Computed values

Q: What does r2SCAN+SOC give for the (1 0 0) surface of Sr2Cu2Zn in Immm (8.5-Å-thick slab)?
A: The work function is 2.6 eV.

Task: estimate the r2SCAN+rVV10 result for the (0001) surface of Co3Ga4 in R-3m (6.4-Å-thick slab).
Answer: work function 4.7 eV

Q: What does PBEsol give for a (100) slab of Fe4Ni5 (roughly 11 Å in thickness, corresponding to a {110} face of the cubic parent)?
A: The work function is 4.5 eV.

Task: estimate the HSE06 result for the (1 0 1) surface of Nb2MoGa2 in P4/mbm (6.2-Å-thick slab).
Answer: work function 3.9 eV

Task: estimate the r²SCAN result for the (0 1 0) surface of Ca3Al2Si2 in Immm (11.1-Å-thick slab).
Answer: work function 3.5 eV

Task: estimate the PBEsol result for the (1 1 0) surface of Cs2TlRuF6 in Fm-3m (13.0-Å-thick slab).
Answer: work function 3.7 eV

Q: What does TASK give for the (100) surface of Ni3Si in I4/mmm (8.7 Å film)?
A: The work function is 4.3 eV.

Task: estimate the HSE06 result for the (1 1 0) surface of V2Sn in I4/mmm (11.4-Å-thick slab).
Answer: work function 4.4 eV